Calculated properties

## Li2InMnSe4 [P2/m]
PET-OMat-S (machine-learned potential) results
lowest ω_opt(Γ) (< 0 if imaginary): -60.87 cm-1

## tetragonal Au₂CdSiTe₄ [I-42m]
DFT (r2SCAN) results
lowest ω_opt(Γ) (< 0 if imaginary): 11.77 cm-1